Calculated properties

Within DFT (r2SCAN), RhPtZn (Cm) is found to have a ρλ along the worst axis of 13.0 ×10⁻¹⁶ Ω m².